Calculated properties

Compound	Symmetry	System	Functional	Remark	Result
CdSnCl6	R-3	neutral native cadmium interstitial (Cd(i)), pure-element reservoirs, 32-atom supercell	DFT (r2SCAN)	-	defect formation enthalpy ΔHf -0.6 eV
Sc4AgCu2Ga	R-3m	lithium on the silver site (Li(Ag)), on 1 of 4 sublattice sites	WC	-	DOS within ~0.4 eV of EF 0.883 states/eV per atom
ScCuSe2(001) slab	C2/m	thickness t = 11.7 Å	DFT-PBEsol	-	specific surface energy 0.3 J/m2
K2NiF4-type Ba2ZrO4	-	hafnium on the barium site (Hf(Ba)), on 1 of 10 sublattice sites	BLYP	doubtful: it includes the strain energy of another functional's geometry	substitution energy 3.3 eV
ZnHgS2	Pmc21	-	DFT (LDA)	-	calculated energy gap 0.6 eV
layered LiNbO2	-	magnesium on the niobium site (Mg(Nb)), on 1 of 8 sublattice sites	DFT-PBEsol	doubtful	net spin magnetic moment per cell 0.250 μ_B; maximum site-projected spin moment 0.033 μ_B
Zr3PtNi2Zn3	P31m	neutral nickel vacancy defect (Vac(Ni)), pure-element reservoirs, 27-atom supercell	DFT-PBEsol	-	defect formation enthalpy ΔHf 1.9 eV
Sc8Ru2Al	Cm	Y substituting for Sc (5-fold site), 1 in 24	DFT (r2SCAN)	doubtful: the average over energy may be far from the value at the Fermi level itself, and can even change the other way	DOS within ~0.4 eV of EF 0.750 states/eV per atom